Calculated properties

compound	system	theory	remark	ΔH‡(298 K) relative to separated reactants on the doublet surface [kJ/mol]
gas-phase reaction of copper acetylacetonate, Cu(acac)2, with atomic oxygen to form Cu(CH3C(O)CHC(CH2)O)(acac) and OH	acac: acetylacetonate	r²SCAN-D4//ωB97X-D3(BJ)	the same calculation in ωB97M-V missed its lab check on activation energies	-5.9